{"compound": "non-crystalline In-Zn oxide of metal composition In:Zn = 1:1", "system": "Zn atom (bonded to 4 O; 2.64 Å from the defect) at interstitial H (charge -1; as H on metal; nearest metals Zn at 1.6 Å, In at 2.1 Å, In at 2.3 Å, Zn at 2.6 Å and Zn at 3.1 Å)", "method": "r2SCAN", "remark": "such values missed their lab check; a learned potential made the glass; usually not the lowest form at this charge; includes a lasting rearrangement of the glass", "quadrupole coupling C_Q of ⁶⁷Zn [MHz]": 17.9, "field-gradient asymmetry η": 0.71}